First-principles data

Crystal; System; Functional; Remark; BE(Pd 3d5/2) relative to the Fermi edge with single-line experimental calibration [eV]; Pd 3d5/2 CLS relative to the substrate component [eV]
pristine Pd(111); "surface Pd atom (bonded to 9 Pd, and to W of the adsorbate; 0.1 Å below the adsorbate-free surface's top heavy atom; one of 2 alike) beside the adsorbed product of the step WCl5 → WCl4* + Cl*, coverage 0.95 per nm²"; PBEsol ΔSCF on r2SCAN+rVV10 geometries; "its lab check passed, but had no case like this; the product may have lower forms"; 335.83; 0.74